Calculated properties

Neutral Vac_Pd in Pd2AuZn6 [P-62m, hexagonal] (27-atom cell, chemical potentials of the pure elements) was studied in DFT-PBEsol, where its defect formation energy equals 1.75 eV.
Neutral Vac_O (site 3 of 4) in MgNiP2O7 [C2, monoclinic] (33-atom cell, chemical potentials of the pure elements) was studied in DFT-HSE06 (remark: doubtful: it includes the strain energy of another functional's geometry), where its defect formation energy equals 4.47 eV.
Within SevenNet-0 (machine-learned potential), neutral Vac_O (site 1 of 2) in SrYO [P-1, triclinic] (36-atom cell, chemical potentials of the pure elements) is found to have a defect formation energy of 5.81 eV.
Within PET-OMAD-S (machine-learned potential), neutral Vac_Rh (next to 11 Pt and 1 Rh) in Rh3Pt13 [Amm2, orthorhombic] (supercell size: 32 atoms, chemical potential limit: Rh-rich) is found to have a defect formation energy of 1.07 eV.
Within DFT-PBEsol, neutral S_i in PbCd5S6 [Pm, monoclinic] (24-atom cell, chemical potentials of the pure elements) is found to have a defect formation energy of 1.81 eV.
Within r²SCAN+rVV10, neutral Zn_Sn in PtCuZn3Sn2 [P6_3/mmc, hexagonal] (42-atom cell, chemical potentials of the pure elements) (remark: doubtful) is found to have a defect formation energy of -0.10 eV.
Neutral Ag_Hf in AgInHfS4 [Imma, orthorhombic] (56-atom cell, chemical potentials of the pure elements) was studied in DFT-HSE06 (remark: doubtful: it includes the strain energy of another functional's geometry), where its defect formation energy equals 7.35 eV.
Within r²SCAN+SOC, neutral Lu_i in Lu4Rh7Ge6 [Im-3m, cubic] (34-atom cell, chemical potentials of the pure elements) (remark: doubtful: it includes the strain energy of another functional's geometry) is found to have a defect formation energy of 4.03 eV.
Within MS-B86bl, neutral Ni_i in ZrNiSi [Pnma, orthorhombic] (24-atom cell, chemical potentials of the pure elements) (remark: doubtful: it includes the strain energy of another functional's geometry) is found to have a defect formation energy of 2.27 eV.
Neutral N_i in Sr2Cu3Al6 [P31m, trigonal] (33-atom cell, chemical potentials of the pure elements) was studied in BEEF-vdW (remark: doubtful: it includes the strain energy of another functional's geometry), where its defect formation energy equals -1.00 eV.
Within rev-vdW-DF2, neutral Vac_Au in A15 Zr3Au [Pm-3n, cubic] (supercell size: 32 atoms, chemical potential limit: Zr-rich) (remark: doubtful: it includes the strain energy of another functional's geometry) is found to have a defect formation energy of 2.71 eV.
Neutral Vac_Au in PtAu [P4/nmm, tetragonal] (supercell size: 36 atoms, chemical potential limit: Au-rich) was studied in DFT (LDA) (remark: doubtful: it includes the strain energy of another functional's geometry), where its defect formation energy equals 1.92 eV.
Within DFT-PBEsol, neutral O_i in Na2ZnGeO4 [Pc, monoclinic] (32-atom cell, chemical potentials of the pure elements) is found to have a defect formation energy of 1.39 eV.
Within DFT-HSE06, neutral Vac_O in cadmium oxide [I4/m, tetragonal] (supercell size: 24 atoms, chemical potential limit: Cd-rich) (remark: doubtful: it includes the strain energy of another functional's geometry) is found to have a defect formation energy of 0.61 eV.
Within DFT-HSE06, neutral Vac_Bi (4-fold site) in HfZr2Ni4Bi4 [Fmm2, orthorhombic] (33-atom cell, chemical potentials of the pure elements) (remark: doubtful: it includes the strain energy of another functional's geometry) is found to have a defect formation energy of 4.62 eV.
Within PET-OMat-S (machine-learned potential), a neutral Se vacancy (site 2 of 3) in Ta2PdSe6 [C2/m] (27-atom cell, from the pure elements) (remark: doubtful: it includes the strain energy of another functional's geometry) is found to have a defect formation energy of 1.94 eV.